According to DFT (PBEsol), Mn₂CoPtNi₂Al₂ (P4̄m2, #115) has an a-axis lattice constant of 3.875 Å and a lattice parameter c of 6.506 Å. According to TASK, magnesium-site gold (Au_Mg) in MgBeZn₂O₄ (I4̄2m, #121) (1 of 4 replaced) has a reflectance (589 nm) of 7.582 %, an index of refraction n for 589 nm light of 1.702, an imaginary part of the refractive index at 589 nm of 0.256, an index of refraction n for 193 nm light of 1.880 and an imaginary part of the refractive index at 193 nm of 0.322. At the DFT-LDA level, cobalt-site palladium (Pd_Co) in Co₂Al₃Si (Fd3̄m, #227) (1 of 8 replaced) shows an electronic density of states near the Fermi level (within about 0.4 eV) of 0.383 states/eV per atom. At the optPBE-vdW level, a (110) slab of LaYGa₂ (P4/mmm, #123) (t_film = 20.5 Å) shows an electronic density of states near the Fermi level (within about 0.2 eV) of 0.610 states/eV per atom. According to DFT (PBEsol), chalcopyrite ZnSiSb₂ has an elastic constant C13 of 42.29 GPa, an elastic constant C33 of 85.33 GPa, an elastic constant C44 of 41.52 GPa, an isotropic Poisson ratio (VRH) of 0.262, an isotropic aggregate VP of 4.388 km s⁻¹ and a speed of sound (shear waves, polycrystal) of 2.492 km s⁻¹. At the MACE-MPA-0 (machine-learned potential) level, Mg₂YCu₂Ge₂ (R3̄m, #166) (remark: without LO-TO splitting) shows an ω_max(Γ) of 265 cm-1. At the PBE0-1/3 level, Al₂Ga₄SeS₅ (Cm, #8) shows a calculated Eg of 3.54 eV. At the MGGAC level, neutral interstitial oxygen (Oᵢ) in Ti₃Mo₂Al₂C₃ (R3m, #160) (40-atom host supercell) shows an electronic density of states near the Fermi level (within about 0.4 eV) of 0.427 states/eV per atom. According to r2SCAN+SOC, a (112̄0) slab of KIrSe₂ (R3̄m, #166) (t_film = 11.6 Å) has an IP of 3.59 eV. At the DFT (PBEsol) level, MgHg3SeTe3 (P1) (remark: doubtful: it relaxed to a cell whose proportions differ from the given one's by over 8%) shows a V/N of 32.9 Å³/atom. According to rVV10, In2Ga2SSe3 (P3m1) has an E_form of -0.53 eV atom⁻¹. At the WC level, a (101) slab of RhCo (P4/mmm, #123) (t_film = 10.5 Å) (remark: doubtful: it includes the strain energy of another functional's geometry) shows a specific surface energy of 2.25 J m⁻².